Calculated properties

r2SCAN predicts that a (0 0 1)-oriented surface of FN2Ti2 [#139] has a WF of 5.97 eV.

r2SCAN+rVV10 gives lithium hexafluorotantalate (LiTaF6) [#148] a compression modulus of 22 GPa.

r2SCAN predicts that a (0 0 1)-oriented surface of ordered Zr0.2Ti0.8Be [#123] has a surface energy per unit area of 2.47 J/m².

r2SCAN gives a (0 0 1)-oriented surface of Cu3RhSm4 [#25] a surface energy per unit area of 0.84 J/m².

rev-vdW-DF2 predicts that InGaTe [P21/m] has a net magnetic moment μ of 0.00 μ_B/atom.

r2SCAN gives Sc5Si6 [Cmmm] a Wulff shape elongation of 1.1, a Wulff shape flatness of 1.02, a fractional area of the dominant set of symmetry-equivalent faces on the Wulff polyhedron of 43 %, a weighted surface energy γ̄ (Wulff shape) of 1.194 J/m², a formation energy at a particle size of 5 nm of -0.586 eV per atom and a sphericity of the equilibrium crystal shape of 0.91.

r2SCAN predicts that GeHf2N [#194] has a Wulff shape elongation of 1.4, a Wulff shape flatness of 1, a fractional area of the dominant set of symmetry-equivalent faces on the Wulff polyhedron of 45 %, a weighted surface energy γ̄ (Wulff shape) of 1.624 J/m², a formation energy at a particle size of 5 nm of -0.988 eV per atom and a sphericity of the equilibrium crystal shape of 0.93.

HSE06 with spin-orbit coupling predicts that YBiTe3 [R3m] has a computed energy band gap of 0.13 eV.

r2SCAN+rVV10 gives Br5InSn2 [#140] a net magnetic moment μ of 0.00 μ_B/atom.

r2SCAN gives CaAuO2 [C2/m] a computed energy band gap of 1.54 eV.

Experimentally, Mg (P63/mmc) has a cohesive energy of 1.55 eV per atom (298 K). Experimentally, Mg (hex, P63/mmc) has a density of 1.74 g/cm³. r2SCAN+rVV10 predicts that hcp magnesium [#194] (without spin polarization) has a ρ_calc of 1.80 g/cc, a cohesive energy of 1.82 eV per atom and a DOS at the Fermi level of 0.364 per eV per atom.

r2SCAN gives LiSc3Te4 [#139] a compression modulus of 57 GPa.